First-principles data

compound	system	method	remark	result
hydroxylated monoclinic HfO2(-111), with 2.3 terminal OH and 2.3 bridging OH per nm²	reaction Mo(CO)6 → Mo(CO)5* + CO, 1.31 nm² cell, gas at 10 Pa	transition-state theory on r²SCAN+rVV10	not checked against measurements; with estimated vibrations	EA (Arrhenius) for volatile product desorption at 250 °C 0.61 eV; log10 of the frequency factor for desorption of the gaseous product in s⁻¹ at 250 °C 15.8; common logarithm of k_des in s⁻¹ for the volatile product at 250 °C 9.9
methylated a-SiO2 (SiOCH model) with 2.8 Si-CH3 and 1.4 OH per nm²	reaction C3H9Si* + HNMe2 → C5H15NSi + H* (HNMe2 = dimethylamine) at a full inhibitor layer of (dimethylamino)trimethylsilane (bound by SiMe3(NMe2) + H* → SiC3H9* + C2H7N; 0.7 per nm²), at a gas pressure of 10 Pa, in a 1.45 nm² simulation cell	transition-state theory on HSE06-D3(BJ)//r²SCAN+rVV10	r2SCAN+rVV10 missed its lab check on layers' densities and losses; one patch of a glass that a learned potential made; the slab may have a lower form	EA (Arrhenius) for volatile product desorption at 250 °C 0.72 eV; common logarithm of k_des in s⁻¹ for the volatile product at 250 °C 11.2